First-principles data

r²SCAN+rVV10 predicts that chalcopyrite LISe has a modulus of rigidity (G) of 15 GPa and an elastic modulus of 39 GPa. r²SCAN gives cubic CuMg3O4 (space group Pm-3m) a modulus of rigidity (G) of 111 GPa and an elastic modulus of 274 GPa. r²SCAN gives orthorhombic Ca2In2S5 (space group Pnma) a modulus of rigidity (G) of 28 GPa and an elastic modulus of 72 GPa. r²SCAN predicts that hexagonal PmCu3 (space group P63/mmc) has a modulus of rigidity (G) of 27 GPa and an elastic modulus of 74 GPa. r²SCAN+rVV10 predicts that monoclinic TiSn9O20 (space group C2/m) has a modulus of rigidity (G) of 100 GPa and an elastic modulus of 259 GPa. r²SCAN+rVV10 gives orthorhombic K2SeS2 (space group Cmc21) a modulus of rigidity (G) of 14 GPa and an elastic modulus of 35 GPa. r²SCAN+U gives tetragonal lead nickel vanadate (PbNi2V2O8) (space group I41cd) a modulus of rigidity (G) of 53 GPa and an elastic modulus of 134 GPa. r²SCAN predicts that tetragonal ordered BeSn0.5Si0.5P2 (space group I-4) has a modulus of rigidity (G) of 63 GPa and an elastic modulus of 154 GPa.